According to RPBE//r²SCAN+rVV10, the removal of one surface atom as SiBr4(g) on initially bare Si(100), with buckled dimers (p(2×2)), after adsorbing 5.1 HBr per nm² (1.18 nm² cell) (remark: not checked against measurements; a rebuilt layer, which a real surface needn't reach; an upper bound) has an energy of removal at the most favourable site found, using surface ligands where any are needed of 2.60 eV. At the r²SCAN+rVV10 level, the removal of one surface atom as Cu(g) on copper (110) surface, bare before adsorption, with 2.8 × 10¹⁴ I atoms/cm² adsorbed (lateral cell area of 0.72 nm²) (remark: not checked against measurements; an upper bound) shows an energy of removal at the most favourable site found, using surface ligands where any are needed of 4.42 eV. At the r²SCAN+rVV10 level, the removal of one surface atom as AlI3(g) on initially bare RuAl(110), after adsorbing 12.0 I per nm² (1.00 nm² cell) (remark: not checked against measurements; a rebuilt layer, which a real surface needn't reach; an upper bound; r2SCAN+rVV10's magnetism here may be an artefact) shows an energy of removal at the most favourable site found, using surface ligands where any are needed of 0.98 eV. According to HSE06//r²SCAN+rVV10, the removal of one surface atom as H2O(g) on initially bare amorphous InGaZnO4, after adsorbing 7.7 HCl per nm² (1.16 nm² cell) (remark: not checked against measurements; a rebuilt layer, which a real surface needn't reach; an upper bound; one patch of a glass that a learned potential made) has an energy of removal at the most favourable site found, using surface ligands where any are needed of 1.44 eV. According to RPBE//r²SCAN+rVV10, the removal of one surface atom as AlF3(g) on hydroxylated α-Al2O3(0001) with 15.3 bridging OH/nm², after adsorption of 2.9 HF/nm² (lateral cell area of 1.37 nm²) (remark: not checked against measurements; a rebuilt layer, which a real surface needn't reach; an upper bound) has an energy of removal at the most favourable site found, using surface ligands where any are needed of 5.06 eV. At the rev-vdW-DF2//r²SCAN+rVV10 level, the removal of one surface atom as H2O(g) on amorphous HfO2 with 6.7 OH per nm², after adsorbing 1.7 HF per nm² (1.20 nm² cell) (remark: not checked against measurements; a rebuilt layer, which a real surface needn't reach; an upper bound; one patch of a glass that a learned potential made) shows an energy of removal at the most favourable site found, using surface ligands where any are needed of 1.44 eV. According to RPBE//r²SCAN+rVV10, the removal of one surface atom as SiF3(g) on initially bare Si0.5Ge0.5(100), with buckled dimers (p(2×2)), after adsorbing 6.5 F per nm² (lateral cell area of 1.23 nm²) (remark: not checked against measurements; a rebuilt layer, which a real surface needn't reach; an upper bound; one random arrangement of the alloy) has an energy of removal at the most favourable site found, using surface ligands where any are needed of 2.44 eV. At the r²SCAN+rVV10 level, the removal of one surface atom as RuCl3(g) on ruthenium (0001) surface, bare before adsorption, with 15.9 × 10¹⁴ Cl atoms/cm² adsorbed (lateral cell area of 0.76 nm²) (remark: not checked against measurements; a rebuilt layer, which a real surface needn't reach; an upper bound) shows an energy of removal at the most favourable site found, using surface ligands where any are needed of 1.31 eV. According to HSE06//r²SCAN+rVV10, the removal of one surface atom as H2O(g) on rearranged form of amorphous SiO2 with OH, after adsorbing 1.4 HCl per nm² (1.45 nm² cell) (remark: not checked against measurements; a rebuilt layer, which a real surface needn't reach; an upper bound; one patch of a glass that a learned potential made) has an energy of removal at the most favourable site found, using surface ligands where any are needed of 0.61 eV. At the RPBE//r²SCAN+rVV10 level, the removal of one surface atom as NH3(g) on AlN(10-10), with one F on each top Al and one H on each top N, after adsorbing 6.5 HF per nm² (lateral cell area of 0.93 nm²) (remark: not checked against measurements; a rebuilt layer, which a real surface needn't reach; an upper bound) shows an energy of removal at the most favourable site found, using surface ligands where any are needed of 0.88 eV. According to HSE06//r²SCAN+rVV10, the removal of one surface atom as GaCl3(g) on initially bare GaAs(110), after adsorbing 11.8 Cl per nm² (1.35 nm² cell) (remark: not checked against measurements; a rebuilt layer, which a real surface needn't reach; an upper bound) has an energy of removal at the most favourable site found, using surface ligands where any are needed of -0.02 eV. At the r²SCAN+rVV10 level, the removal of one surface atom as AlCl2(g) on aluminum (110) surface, bare before adsorption, with 13.3 × 10¹⁴ Cl atoms/cm² adsorbed (lateral cell area of 0.90 nm²) (remark: not checked against measurements; a rebuilt layer, which a real surface needn't reach; an upper bound) shows an energy of removal at the most favourable site found, using surface ligands where any are needed of 2.70 eV. According to rev-vdW-DF2//r²SCAN+rVV10, the removal of one surface atom as H2O(g) on initially clean bixbyite In2O3(111) after adsorption of 5.1 HCl/nm² (lateral cell area of 1.78 nm²) (remark: not checked against measurements; a rebuilt layer, which a real surface needn't reach; an upper bound) has an energy of removal at the most favourable site found, using surface ligands where any are needed of 0.85 eV. According to HSE06//r²SCAN+rVV10, the removal of one surface atom as In(g) on InP (110) surface, bare before adsorption, with 5.4 × 10¹⁴ F atoms/cm² adsorbed (lateral cell area of 1.47 nm²) (remark: not checked against measurements; a rebuilt layer, which a real surface needn't reach; an upper bound) has an energy of removal at the most favourable site found, using surface ligands where any are needed of 5.44 eV. At the RPBE//r²SCAN+rVV10 level, the removal of one surface atom as GeF4(g) on F-covered Ge(100) at 9.4 F atoms/nm², starting from the clean p(2×2) buckled-dimer surface (lateral cell area of 1.28 nm²) (remark: not checked against measurements; a rebuilt layer, which a real surface needn't reach; an upper bound) shows an energy of removal at the most favourable site found, using surface ligands where any are needed of 0.46 eV. According to HSE06//r²SCAN+rVV10, the removal of one surface atom as GaCl3(g) on restructured bare (010) surface of β-Ga2O3 following adsorption of 10.2 molecules of HCl per square nanometer (lateral cell area of 1.37 nm²) (remark: not checked against measurements; a rebuilt layer, which a real surface needn't reach; an upper bound) has an energy of removal at the most favourable site found, using surface ligands where any are needed of 0.88 eV. According to HSE06//r²SCAN+rVV10, the removal of one surface atom as LaCl3(g) on rearranged form of hydroxylated hexagonal La2O3(0001), with OH, after adsorbing 5.0 HCl per nm² (1.20 nm² cell) (remark: not checked against measurements; a rebuilt layer, which a real surface needn't reach; an upper bound) has an energy of removal at the most favourable site found, using surface ligands where any are needed of 3.44 eV. According to rev-vdW-DF2//r²SCAN+rVV10, the removal of one surface atom as MoO2F2(g) on Mo(110), with half a layer of O in threefold hollows (2×1), after adsorbing 3.6 F per nm² (1.12 nm² cell) (remark: not checked against measurements; an upper bound) has an energy of removal at the most favourable site found, using surface ligands where any are needed of 6.73 eV. At the RPBE//r²SCAN+rVV10 level, the removal of one surface atom as Rh(g) on rhodium (100) surface, bare before adsorption, with 27.9 × 10¹⁴ O atoms/cm² adsorbed (lateral cell area of 1.15 nm²) (remark: not checked against measurements; a rebuilt layer, which a real surface needn't reach; an upper bound) shows an energy of removal at the most favourable site found, using surface ligands where any are needed of 5.51 eV. According to r²SCAN+rVV10, the removal of one surface atom as IrCl(g) on initially bare Ir(111), after adsorbing 7.9 Cl per nm² (0.76 nm² cell) (remark: not checked against measurements; an upper bound) has an energy of removal at the most favourable site found, using surface ligands where any are needed of 7.35 eV. According to r²SCAN+rVV10, the removal of one surface atom as NH3(g) on β-Si3N4(0001) (6.0 NH2/nm², 6.0 NH/nm²) after uptake of 1.3 HCl/nm² (lateral cell area of 1.50 nm²) (remark: not checked against measurements; an upper bound) has an energy of removal at the most favourable site found, using surface ligands where any are needed of 0.87 eV. At the rev-vdW-DF2//r²SCAN+rVV10 level, the removal of one surface atom as ZnF2(g) on hydroxylated wurtzite ZnO(0001), with 5.6 bridging OH per nm², after adsorbing 3.7 HF per nm² (1.08 nm² cell) (remark: not checked against measurements; a rebuilt layer, which a real surface needn't reach; an upper bound; the polar slab has an unscreened field) shows an energy of removal at the most favourable site found, using surface ligands where any are needed of 3.98 eV. According to r²SCAN+rVV10, the removal of one surface atom as SiF4(g) on fluorine-modified NiSi(010) (initially bare, 10.6 adsorbed F/nm², Pnma indexing with b as the smallest lattice constant) (lateral cell area of 1.13 nm²) (remark: not checked against measurements; a rebuilt layer, which a real surface needn't reach; an upper bound; the starting surface has a lower form) has an energy of removal at the most favourable site found, using surface ligands where any are needed of 1.12 eV. According to RPBE//r²SCAN+rVV10, the removal of one surface atom as SiHCl2(g) on 4H-SiC(0001), with one H on each top Si atom, after adsorbing 4.1 HCl per nm² (0.98 nm² cell) (remark: not checked against measurements; a rebuilt layer, which a real surface needn't reach; an upper bound; on the hexagonally stacked one of this polytype's two terraces) has an energy of removal at the most favourable site found, using surface ligands where any are needed of 3.05 eV.